Computed values

DFT-LDA predicts that Sn4S3Se5 in Cm (Cm order with 54% unlike pairs) has a calculated min. direct gap of 0.589 eV. PBE+U gives NaLi2Cr6O12 in P-3 a V/N of 10 Å3/atom. MACE-MPA-0 (machine-learned potential) gives Pt2LiIn in P4/mmm a formation enthalpy of -0.6 eV per atom. GGA-PBEsol predicts that KLiTa2O6 in Pmm2 (remark: doubtful) has a harmonic mean of the directional hole effective masses of 1.669 m0.